{"compound": "He–Pb pair (neutral atoms, isolated)", "system": "energetically most favorable electronic state identified", "method": "scalar-relativistic r2SCAN", "energy spacing of the two most stable electronic configurations identified at an interatomic distance of 2.4 Å [eV]": 0.59, "energy spacing of the two most stable electronic configurations identified at an interatomic distance of 2.6 Å [eV]": 0.39}
{"compound": "gas-phase dissociation Mo(NtBu)Me2 → Mo(NtBu)Me + CH3", "method": "PBE0-D3(BJ)//ωB97X-D3(BJ)", "remark": "not checked against measurements", "bond dissociation energy at 0 K [eV]": 2.59}
{"compound": "[Ni(C4H4O5)(H2O)5] (solvent: water)", "system": "octahedral, triplet, ligand bound by 1 carboxyl O, protonated at alcohol O; ligand, in any protonation state: L-malate", "method": "B3LYP-D4/C-PCM with no outer waters", "O-H bond distance (most positive H) [Å]": 0.971, "ZPE correction [kJ/mol]": 557.6, "number of atoms coordinated to Ni": 6}
{"compound": "cubic magnesia", "space_group": "#225", "system": "H_i, most favourable atomic arrangement for each defect charge", "method": "r2SCAN", "remark": "not checked against measurements", "ΔV_rel (q = +1, E_F = E_V) [Å3]": 4.9, "relaxation volume for q = +1, E_F at the CBM [Å3]": 14.7, "∂E^f/∂ε_biax, (001) plane, tensile ε > 0, q = +1, E_F = VBM [meV/%]": -71, "strain derivative of the defect formation energy for uniaxial stress along [110] (tensile strain positive), charge state +1, E_F at the VBM, minimum over defect orientations [meV/%]": -52, "maximum strain derivative of the defect formation energy over orientations, uniaxial tension along [110], charge state +1, Fermi level at the VBM [meV/%]": -15}
{"compound": "F occupying the oxygen site in amorphous 3:2:1 In-Ga-Zn oxide", "system": "parent site O, CN = 3: Zn (2.01 Å), In (2.04 Å), In (2.10 Å)", "method": "HISS", "remark": "a learned potential made the glass; not checked against measurements; one site in one model", "reaction energy ΔE for V_O (charge 0) + ½F2 → filled site (charge +1) with E_F at the conduction band minimum (negative if favourable) [eV]": -4.23, "reaction energy ΔE for V_O (charge +2) + ½F2 → filled site (charge +1) with E_F at the conduction band minimum (negative if favourable) [eV]": -4.69}
{"compound": "Ag–Au pair (neutral atoms, isolated)", "system": "most stable electronic state found, plus sign indicates excess positive charge on the Au side", "method": "scalar-relativistic r2SCAN", "electric dipole moment μ(r = 0.9 Å) [D]": 1.49, "electric dipole moment μ(r = 1 Å) [D]": 0.50, "electric dipole moment μ(r = 1.1 Å) [D]": 0.07, "electric dipole moment μ(r = 1.2 Å) [D]": 0.16, "electric dipole moment μ(r = 1.3 Å) [D]": 1.61, "electric dipole moment μ(r = 1.4 Å) [D]": 1.13}
{"compound": "cubic titanium mononitride", "space_group": "#225", "system": "bound F–vacancy pair, with the vacancy on the Ti site,, F coordination: 3 Ti + 4 N, incl. E_f of the Ti vacancy, μ_F from F2(g), μ_Ti from elemental Ti", "method": "PBEsol on rescaled r2SCAN geometries", "remark": "not checked against measurements", "solution energy E_sol excluding zero-point energy [eV]": 4.37, "solution energy E_sol with r²SCAN ZPE [eV]": 4.42}
{"compound": "polar orthorhombic (Pca21) Hf0.5Zr0.5O2 with Ga on 6.25% of the cation sites and compensating vacancies on 1.56% of the O sites", "system": "clamped to the polar phase's (001) plane at -1% biaxial strain, in its own lowest orientation, one quasi-random Hf15Zr15Ga2O63 cell", "method": "LDA", "remark": "not checked against measurements", "energy relative to the polar orthorhombic Pca2_1 film [meV per formula unit]": 0.0}